First-principles data

We ran DFT-LDA on CsRbAgCuTe$_2$ (space group P3m1) (1 + 1 superlattice) and found that its computed band gap is 0.21 eV. When Zn$_2$HfSnO$_6$ (space group R3) (2 + 2 superlattice) is calculated with mBJ, the mean electron mass is 0.43 electron masses.